Bi3OSe3 (P63/m)
functional: r2SCAN+rVV10
heat of formation: -0.54 eV/atom

W2OsB2 (Pnnm), compare: mixture
functional: RPBE against the same mixture relaxed again
ΔE<sub>RPBE</sub> vs. competing-phase mixture: 31 meV per atom